DFT results

crystal	space group	case	method	remark	me* [m_e]	measured
ordered Al₀.₈In₀.₂P₀.₄Sb₀.₆	Imm2	+0.75% uniaxial strain along [001]	GGA-PBEsol	-	0.14	-
CsInZnF₆	P312	-	PBEsol+U	-	0.62	-
ScAl4N5	Immm	-	r²SCAN	-	0.53	-
RbMgAuTe2	I-4m2	-	TM	-	0.14	-
ScHSSe	Cmc2₁	+3% biaxial strain in the (010) plane	MN15-L	-	0.94	-
Ruddlesden–Popper Sr₄Ti₃O₁₀	-	-	GGA-PBEsol	-	0.59	-
IrSbP	P2₁/c	+1.6% biaxial strain in the (001) plane, other dimensions held	HSE	-	0.40	-
Na₄SeO₅	I4	-	GGA-PBEsol	-	0.52	-
CsTl₂NbTe₄	I4̄2m	-	GGA-PBEsol	-	0.82	-
C24H16	P21	at 8 GPa	HSE06+D3(BJ)	-	1.02	-
HfSn₂SSe₅	P3m1	+0.75% uniaxial strain along [1-100]	HSE06+D3	doubtful	0.40	-
silver thioaluminate (AgAlS₂)	R3m	-	DFT-LDA	-	0.33	-
Pb₆CdSTe₆	R3m	-	r²SCAN	-	0.18	-
ordered Ta₁.₅Nb₀.₅SnS₆	P1	-	GGA-PBEsol	doubtful	0.93	-
MgBe₂Zn₂S₅	R3m	-2% biaxial strain in the (10-10) plane	GGA-PBEsol	-	0.43	-
Cs₂InBiI₆	R3	+0.75% shear strain between [1-100] and [0001]	HSE	doubtful: the result may have an error that comes from the set-up or the analysis	0.14	-
face-centered cubic argon	-	-	rVV10	-	0.53	electron mass 0.45 m_e (solid, from Wannier series of CH3I impurity, impurity exciton spectra)
Cd2As3I	C2/c	+2% biaxial strain in the (010) plane, other dimensions held	GGA-PBEsol	-	0.25	-
barium hexafluoronickelate(IV) (BaNiF₆)	R3̄m	+4.5% biaxial strain in the (0001) plane, other dimensions held	DFT-LDA	doubtful	2.01	-
LN-type zinc tin trioxide	-	+1.5% biaxial strain in the (11-20) plane	GGA-PBEsol	-	0.18	-
CsBaHgBi	F4̄3m	on the lattice of RbBaHgBi	GGA-PBEsol	-	0.14	-
Ba₂MgBi₂	Cmc2₁	-2.4% uniaxial strain along [010], other dimensions held	GGA-PBEsol	-	0.10	-
KTlAu2I4	I222	-3.6% biaxial strain in the (010) plane, other dimensions held	GGA-PBEsol	doubtful	0.66	-
ordered GaP₀.₈₇₅Sb₀.₁₂₅	I4̄2m	+1.6% biaxial strain in the (001) plane	r²SCAN	-	0.35	-